formula; space group; theory; remark; energy of formation [eV/atom]
CdAu2Sn; F-43m; DFT (LDA); doubtful: it includes the strain energy of another functional's geometry; 0.0
SnGe3Se2Te2; Pm; DFT-PBEsol; doubtful: it includes the strain energy of another functional's geometry; -0.1